formula	case	functional	remark	result
a-InGaZnO4	24 Zn atoms, defect-free quenched configuration #5	HSE06 on r2SCAN geometries	such values missed their lab check; a learned potential made the glass	⁶⁷Zn C_Q magnitude averaged over all sites 19.9 MHz; mean zinc-67 quadrupolar coupling magnitude C_Q for the 13 atoms with 4 oxygen nearest neighbours 21.7 MHz; mean zinc-67 quadrupolar coupling magnitude C_Q for the 10 atoms with 5 oxygen nearest neighbours 17.9 MHz
bare C54-TiSi2(001) versus amorphous SiO2 with 4.1 OH per nm²	initial uptake of (ethylcyclopentadienyl)(pyrrolyl)ruthenium with no inhibitor, precursor at 10 Pa	transition-state theory on r2SCAN+rVV10 (no better than guessing on published processes)	this method missed its lab check on sticking probabilities; first steps on ideal surfaces, not a film's selectivity; one patch of a glass that a learned potential made; the slab has a lower form; this approach missed its lab check on selectivity; uptake on SiO2 is rough; uptake on TiSi2(001) may be too high	log₁₀ of the uptake-rate ratio of TiSi2(001) to SiO2 at 250 °C 5.8; log₁₀ of the uptake-rate ratio of TiSi2(001) to SiO2 at 350 °C 4.9
Br2 + SiH2(SiH3)2 → HBr + SiHBr(SiH3)2 (in water)	un-ionized molecules at 1 M in pure water, without explicit solvation	LC-ωPBE-D3(BJ)/SMD//B3LYP-D4	checked against only a few measurements	Gibbs free energy change for the reaction at 25 °C -198.3 kJ/mol
the aqueous oxidation of the Ge-Sn bond of GeH2(OH)-SnH3 (a cluster model of GeSn) by H2O2	3 further explicit waters, etchant at 1 mol/L, one-step oxidation	ωB97M-V/SMD//B3LYP-D4	this method missed its lab check	electronic energy of the reactant complex relative to the isolated reactants -37.8 kJ/mol; product complex (PC) electronic energy relative to infinitely separated reactants -403.4 kJ/mol